S-decorated O vacancy near the interface of amorphous HfO2 on amorphous In2O3, 0.0 Å into the a-HfO2 from interface 1 by HSE06 (remark: one site in one model; shallow levels aren't counted; the defect moves or rebonds away from this site; includes a wider rearrangement of the stack; a more oxidized form may be more stable; its depth differs with its charge) → q(E_F = E_VBM), a-In2O3 6 e, defect charge state with the Fermi level at the conduction band edge of amorphous In2O3 0.00 e